Calculated properties

Compound	Space group	Case	Theory	Remark	Result
Zr3VN4	No. 166	Ti substitutional on vanadium (Ti_V), 1 of 4 replaced	PBEsol	doubtful	total spin magnetic moment of the cell 0.753 Bohr magnetons; max. atomic spin moment m_s 0.232 Bohr magnetons
Hf6MoAl	No. 139	(100)-oriented surface, 6.8 Å thin film	r2SCAN	-	electronic DOS in a window of about ±0.2 eV centered on the Fermi energy 0.933 states/eV per atom
Mg2PbS3	-	slab model of the (11-20) surface, ≈8-Å-thick layer, indices in the ordered crystal's lattice basis	PBEsol	-	calculated band gap 1.56 eV
ilmenite-type MgTiO3	-	Fe substitutional on Ti (Fe_Ti), 1 of 8 replaced	PBEsol	doubtful: the run may have ended in a false, metastable or unconverged electronic or spin state	total spin magnetic moment of the cell 4 Bohr magnetons; max. atomic spin moment m_s 3.044 Bohr magnetons
Cd4ZnS3Se2	No. 8	(010)-oriented surface, 8.2 Å thin film	BEEF-vdW	doubtful: it includes the strain energy of another functional's geometry	specific surface energy 0.35 J m⁻²
Mg2Ga2AlVS6Se2	No. 8	-	MVS	doubtful	harmonic mean of the directional hole effective masses 4.454 mₑ
Sc6AgTe2	No. 189	(10-10)-oriented surface, 6.7 Å thin film	rev-vdW-DF2	-	electronic DOS in a window of about ±0.2 eV centered on the Fermi energy 1.552 states/eV per atom
BaPt4Al4	I4/m	(100) surface, 8.7 Å film	PET-MAD-S 1.6 (machine-learned potential)	-	specific surface energy 1.38 J m⁻²